DFT results

crystal, symmetry, case, method, remark, result, expt.
As2NiO6, No. 162, (2-1-12) face, r2SCAN, -, γ_surf 1.18 J/m², -
TiTlPb intermetallic, No. 70, -, r2SCAN, the magnetic order is undecided, "largest local moment 0.79 μB; μ_0M_s 0.00 T; absolute DOS spin polarization at E_F 0.00 %; lowest energy among non-FM spin configurations, referenced to FM -2.3 meV per magnetic atom", -
strontium magnesium thorium fluoride (Sr6MgTh6F30), No. 148, (10-10) face, r2SCAN+rVV10, -, γ_surf 0.77 J/m², -
NaCl-type BrLi, -, -, r2SCAN+rVV10, -, shear modulus G 20 GPa; elastic modulus (E) 49 GPa, "shear modulus = 15.06 GPa (rock salt, 295 K, Hill average of single-crystal elastic constants, ultrasonic pulse), Young's modulus = 37.67 GPa (NaCl structure, polycrystal, 298 K, Voigt-Reuss-Hill average of single-crystal constants, from single-crystal elastic constants)"